DFT results

Pd_Si in NiSi2(111) (Si-terminated, top-plane site) by rev-vdW-DF2 → height of Pd relative to the top atomic plane of the clean surface -0.01 Å, deviation of the palladium atom from the regular lattice position 0.01 Å, nearest Pd–Ni separation 2.49 Å, nearest Pd–Si separation 2.54 Å, atoms-in-molecules (AIM) charge of palladium -0.36 e, largest atomic displacement in the host lattice 0.17 Å